Simulation summary

the neon–germanium neutral-atom pair in isolation (lowest electronic state found, classical scattering, repulsive part of the potential, vs. center-of-mass energy) was studied in scalar-relativistic r2SCAN (remark: not checked against measurements), where its transport cross-section σ$_{tr}$ at E = 100 eV equals 2.71 Å², its transport cross-section σ$_{tr}$ at E = 300 eV equals 1.63 Å², its transport cross-section σ$_{tr}$ at E = 1000 eV equals 0.767 Å² and its transport cross-section σ$_{tr}$ at E = 3000 eV equals 0.348 Å². the antimony–hafnium neutral-atom pair in isolation (lowest electronic state found, classical scattering, repulsive part of the potential, vs. center-of-mass energy) was studied in scalar-relativistic r2SCAN (remark: not checked against measurements), where its transport cross-section σ$_{tr}$ at E = 100 eV equals 5.62 Å², its transport cross-section σ$_{tr}$ at E = 300 eV equals 3.60 Å², its transport cross-section σ$_{tr}$ at E = 1000 eV equals 2.05 Å² and its transport cross-section σ$_{tr}$ at E = 3000 eV equals 1.15 Å². the sulfur–hafnium neutral-atom pair in isolation (lowest electronic state found, classical scattering, repulsive part of the potential, vs. center-of-mass energy) was studied in scalar-relativistic r2SCAN (remark: not checked against measurements), where its transport cross-section σ$_{tr}$ at E = 100 eV equals 4.02 Å², its transport cross-section σ$_{tr}$ at E = 300 eV equals 2.49 Å², its transport cross-section σ$_{tr}$ at E = 1000 eV equals 1.30 Å² and its transport cross-section σ$_{tr}$ at E = 3000 eV equals 0.672 Å². Within scalar-relativistic MP2, the bromine–lanthanum neutral-atom pair in isolation (lowest electronic state found, classical scattering, repulsive part of the potential, vs. center-of-mass energy) (remark: not checked against measurements; less sure, as one determinant describes the pair poorly) is found to have a transport cross-section σ$_{tr}$ at E = 100 eV of 5.65 Å², a transport cross-section σ$_{tr}$ at E = 300 eV of 3.44 Å², a transport cross-section σ$_{tr}$ at E = 1000 eV of 1.84 Å² and a transport cross-section σ$_{tr}$ at E = 3000 eV of 0.962 Å². a neutral Pd atom interacting with a second neutral Pd atom in vacuum (lowest electronic state found, classical scattering, repulsive part of the potential, vs. center-of-mass energy) was studied in scalar-relativistic ωB97M-V (remark: not checked against measurements), where its transport cross-section σ$_{tr}$ at E = 100 eV equals 4.94 Å², its transport cross-section σ$_{tr}$ at E = 300 eV equals 3.18 Å², its transport cross-section σ$_{tr}$ at E = 1000 eV equals 1.83 Å² and its transport cross-section σ$_{tr}$ at E = 3000 eV equals 1.02 Å². the vanadium–rhenium neutral-atom pair in isolation (lowest electronic state found, classical scattering, repulsive part of the potential, vs. center-of-mass energy) was studied in scalar-relativistic PBE0 (remark: not checked against measurements), where its transport cross-section σ$_{tr}$ at E = 100 eV equals 3.82 Å², its transport cross-section σ$_{tr}$ at E = 300 eV equals 2.57 Å², its transport cross-section σ$_{tr}$ at E = 1000 eV equals 1.51 Å² and its transport cross-section σ$_{tr}$ at E = 3000 eV equals 0.820 Å². Within scalar-relativistic MP2, the oxygen–barium neutral-atom pair in isolation (lowest electronic state found, classical scattering, repulsive part of the potential, vs. center-of-mass energy) (remark: not checked against measurements) is found to have a transport cross-section σ$_{tr}$ at E = 100 eV of 3.11 Å², a transport cross-section σ$_{tr}$ at E = 300 eV of 1.93 Å², a transport cross-section σ$_{tr}$ at E = 1000 eV of 0.939 Å² and a transport cross-section σ$_{tr}$ at E = 3000 eV of 0.431 Å². Within scalar-relativistic r2SCAN, the sodium–magnesium neutral-atom pair in isolation (lowest electronic state found, classical scattering, repulsive part of the potential, vs. center-of-mass energy) (remark: not checked against measurements) is found to have a transport cross-section σ$_{tr}$ at E = 100 eV of 2.31 Å², a transport cross-section σ$_{tr}$ at E = 300 eV of 1.26 Å², a transport cross-section σ$_{tr}$ at E = 1000 eV of 0.498 Å² and a transport cross-section σ$_{tr}$ at E = 3000 eV of 0.199 Å². the argon–lutetium neutral-atom pair in isolation (lowest electronic state found, classical scattering, repulsive part of the potential, vs. center-of-mass energy) was studied in scalar-relativistic r2SCAN (remark: not checked against measurements), where its transport cross-section σ$_{tr}$ at E = 100 eV equals 4.29 Å², its transport cross-section σ$_{tr}$ at E = 300 eV equals 2.58 Å², its transport cross-section σ$_{tr}$ at E = 1000 eV equals 1.36 Å² and its transport cross-section σ$_{tr}$ at E = 3000 eV equals 0.706 Å². the aluminum–tungsten neutral-atom pair in isolation (lowest electronic state found, classical scattering, repulsive part of the potential, vs. center-of-mass energy) was studied in scalar-relativistic PBE0 (remark: not checked against measurements), where its transport cross-section σ$_{tr}$ at E = 100 eV equals 3.90 Å², its transport cross-section σ$_{tr}$ at E = 300 eV equals 2.36 Å², its transport cross-section σ$_{tr}$ at E = 1000 eV equals 1.20 Å² and its transport cross-section σ$_{tr}$ at E = 3000 eV equals 0.609 Å². an isolated pair of neutral Al and Ru atoms (lowest electronic state found, classical scattering by the repulsive part of the potential, by centre-of-mass energy) was studied in scalar-relativistic CCSD(T) (remark: not checked against measurements; a point of its curve is missing; less sure, as one determinant describes the pair poorly), where its transport cross-section σ$_{tr}$ at E = 300 eV equals 2.18 Å², its transport cross-section σ$_{tr}$ at E = 1000 eV equals 1.07 Å² and its transport cross-section σ$_{tr}$ at E = 3000 eV equals 0.514 Å². the zinc–palladium neutral-atom pair in isolation (lowest electronic state found, classical scattering, repulsive part of the potential, vs. center-of-mass energy) was studied in scalar-relativistic r2SCAN (remark: not checked against measurements), where its transport cross-section σ$_{tr}$ at E = 100 eV equals 4.25 Å², its transport cross-section σ$_{tr}$ at E = 300 eV equals 2.68 Å², its transport cross-section σ$_{tr}$ at E = 1000 eV equals 1.46 Å² and its transport cross-section σ$_{tr}$ at E = 3000 eV equals 0.792 Å². Within scalar-relativistic PBE0, the cesium–gold neutral-atom pair in isolation (lowest electronic state found, classical scattering, repulsive part of the potential, vs. center-of-mass energy) (remark: not checked against measurements) is found to have a transport cross-section σ$_{tr}$ at E = 100 eV of 5.89 Å², a transport cross-section σ$_{tr}$ at E = 300 eV of 3.92 Å², a transport cross-section σ$_{tr}$ at E = 1000 eV of 2.30 Å² and a transport cross-section σ$_{tr}$ at E = 3000 eV of 1.29 Å². the fluorine–zinc neutral-atom pair in isolation (lowest electronic state found, classical scattering, repulsive part of the potential, vs. center-of-mass energy) was studied in scalar-relativistic CCSD(T) (remark: not checked against measurements), where its transport cross-section σ$_{tr}$ at E = 100 eV equals 2.45 Å², its transport cross-section σ$_{tr}$ at E = 300 eV equals 1.40 Å², its transport cross-section σ$_{tr}$ at E = 1000 eV equals 0.665 Å² and its transport cross-section σ$_{tr}$ at E = 3000 eV equals 0.306 Å². Within scalar-relativistic r2SCAN, the boron–palladium neutral-atom pair in isolation (lowest electronic state found, classical scattering, repulsive part of the potential, vs. center-of-mass energy) (remark: not checked against measurements) is found to have a transport cross-section σ$_{tr}$ at E = 100 eV of 2.27 Å², a transport cross-section σ$_{tr}$ at E = 300 eV of 1.37 Å², a transport cross-section σ$_{tr}$ at E = 1000 eV of 0.631 Å² and a transport cross-section σ$_{tr}$ at E = 3000 eV of 0.273 Å². Within scalar-relativistic PBE0, the neon–strontium neutral-atom pair in isolation (lowest electronic state found, classical scattering, repulsive part of the potential, vs. center-of-mass energy) (remark: not checked against measurements) is found to have a transport cross-section σ$_{tr}$ at E = 100 eV of 3.14 Å², a transport cross-section σ$_{tr}$ at E = 300 eV of 1.79 Å², a transport cross-section σ$_{tr}$ at E = 1000 eV of 0.883 Å² and a transport cross-section σ$_{tr}$ at E = 3000 eV of 0.396 Å².